Formula; Case; Theory; Remark; Result
the gas-phase reaction Ir(MeCp)(chd) + NH3 → Ir(NH2)(chd) + MeCpH; chd: 1,3-cyclohexadiene; PBE0-D3(BJ); "not checked against measurements; the saddle lies below the separated products; the barrier from the reactants' complex may be much higher"; "enthalpy of activation at 298 K (one step, relative to separated reactants) 149.6 kJ/mol; activation entropy at 298 K and 1 bar for a single step, relative to separated reactants -156 J/(mol K)"
gas-phase reaction AlHF2 → AlF + HF; -; optB88-vdW//PBE0-D3(BJ); the same calculation in ωB97M-V missed its lab check on main-group barriers; single-step activation enthalpy at 298 K 280.5 kJ/mol
gas-phase reaction Ir(hfac)(CO)2 + H2 → IrH(CO)2 + Hhfac; hfac: hexafluoroacetylacetonato; ωB97M(2)//ωB97M-V; "not checked against measurements; the saddle lies below the separated products; oxidative addition wasn't searched"; enthalpy of activation at 298 K (one step, relative to separated reactants) 114.7 kJ/mol
gas-phase reaction CH3CH(CH3)OH → CH3CHCH2 + H2O; -; optB88-vdW//PBE0-D3(BJ); the same calculation in ωB97M-V missed its lab check on main-group barriers; single-step activation enthalpy at 298 K 232.7 kJ/mol
gas-phase reaction ZnEt2 + H2O → ZnEt(OH) + C2H6; -; ωB97M-V//PBE0-D3(BJ); "not checked against measurements; the barrier from the reactants' complex may be much higher"; "enthalpy of activation at 298 K (one step, relative to separated reactants) 74.2 kJ/mol; ΔG^‡ at 298 K, 1 bar for one step, referenced to isolated reactants 117 kJ/mol; ΔG^‡ at 500 K, 1 bar for one step, referenced to isolated reactants 147 kJ/mol; ΔG^‡ at 700 K, 1 bar for one step, referenced to isolated reactants 177 kJ/mol"
gas-phase reaction GeCl3(StBu) → GeCl3(SH) + Me2C=CH2; -; r²SCAN-D4//PBE0-D3(BJ); not checked against measurements; single-step enthalpy barrier at 298 K 153.6 kJ/mol
gas-phase reaction GaH3 + H2O → GaH2(OH) + H2; -; ωB97M-V//PBE0-D3(BJ); "not checked against measurements; the barrier from the reactants' complex may be much higher"; "enthalpy of activation at 298 K (one step, relative to separated reactants) 47.1 kJ/mol; ΔG^‡ at 298 K, 1 bar for one step, referenced to isolated reactants 86 kJ/mol; ΔG^‡ at 500 K, 1 bar for one step, referenced to isolated reactants 112 kJ/mol; ΔG^‡ at 700 K, 1 bar for one step, referenced to isolated reactants 138 kJ/mol"
gas-phase abstraction Co(acac)2 + H → Co(CH3C(O)CHC(CH2)O)(acac) + H2; acac: acetylacetonate; PW6B95-D3(BJ)//ωB97X-D3(BJ); the same calculation in ωB97M-V missed its lab check on activation energies; activation enthalpy at 298 K (from separated reactants, quintet path) 18.3 kJ/mol
gas-phase reaction H2O + cyclo[OSiH2OSiH2] → HOSiH2OSiH2OH; "second reactant: a molecular model of a siloxane ring of two Si; surface modeled: silica"; PBE0-D3(BJ)//ωB97X-D3(BJ); not checked against measurements; enthalpy of the singlet transition state relative to the separated reactants at 298 K 37.1 kJ/mol
vapor-phase ligand metathesis of Ga(CH3)3 with SiCl4 giving Ga(CH3)2Cl and SiCl3CH3; -; ωB97M-V//ωB97X-D3(BJ); not checked against measurements; enthalpy of the singlet transition state relative to the separated reactants at 298 K 102.0 kJ/mol
oxidative addition reaction MoCl4 + H2O → MoH(OH)Cl4 in the gas phase; -; ωB97M-V//ωB97X-D3(BJ); this method missed its lab check on activation energies; ΔH‡ (298 K, triplet path, vs. separated reactants) 292.1 kJ/mol
gas-phase reaction B(OiPr)3 + NH3 → B(NH2)(OiPr)2 + iPrOH; -; CCSD(T)//PBE0-D3(BJ); "not checked against measurements; the barrier from the reactants' complex may be much higher"; enthalpy of activation at 298 K (one step, relative to separated reactants) 110.8 kJ/mol